DFT results

CCuInTbY (space group Pmm2), 2:2 superlattice
functional: DFT (PBEsol)
avg. distance from Tb to its 2 NNs: 2.450 Å